DFT results

Within AMSET without the carriers' screening of phonons (r2SCAN's bands fitted to HSE06's, with spin-orbit coupling), CsAg(SeO4)2 (space group C2/m) is found to have a fraction of electron scattering due to polar phonons in the pure crystal at 600 K of 96 %, a best-to-worst-axis S²σ ratio at 600 K from AMSET, at the electron concentration that maximizes the best-axis S²σ of 1000, a maximum n-type power factor along the best axis at 600 K (AMSET) of 10.6 μW/(cm K²), an AMSET n-type conductivity at 600 K for n = 10¹⁹ cm⁻³ of 1 S/cm and an electron mobility at n = 10¹⁹ cm⁻³ and 600 K (AMSET) of 1 cm² V⁻¹ s⁻¹. monoclinic Ru2SeS3 (space group #4) was studied in AMSET without the carriers' screening of phonons (r2SCAN's bands fitted to HSE06's, with spin-orbit coupling), where its fraction of electron scattering due to polar phonons in the pure crystal at 600 K equals 99 %, its best-to-worst-axis S²σ ratio at 600 K from AMSET, at the electron concentration that maximizes the best-axis S²σ equals 1.0, its maximum n-type power factor along the best axis at 600 K (AMSET) equals 21.3 μW/(cm K²), its AMSET n-type conductivity at 600 K for n = 10¹⁹ cm⁻³ equals 212 S/cm and its electron mobility at n = 10¹⁹ cm⁻³ and 600 K (AMSET) equals 133 cm² V⁻¹ s⁻¹.